## B2 IrAl (Pm-3m), (1 1 0) face, 16.9 Å slab
DFT-r2SCAN results
density of states within about 0.2 eV of the Fermi energy: 0.220 states/eV per atom

## hexagonal niobium diboride, N_i⁰, 24-site supercell
DFT-r2SCAN results
density of states within about 0.4 eV of the Fermi energy: 0.304 states/eV per atom

## CuPt-ordered Ga2PAs, Ga_As⁰, 28 atoms per supercell, pure elements as reference
DFT-r2SCAN results
ΔEf: 2.55 eV

## ZrTi2 (P6/mmm), v_Ti⁰, 36-site supercell
DFT-PBEsol results
average outward displacement of the defect's nearest neighbors: -0.042 Å
largest atomic shift in the host crystal: 0.077 Å